Calculated properties

Pt3Ge2 in Cmcm
functional: r²SCAN
mass per unit volume: 14.99 g/cc
formation energy with respect to competing phases: 10 meV per atom
cohesive energy: 5.40 eV/atom
density of states at the Fermi level: 0.36 per eV per atom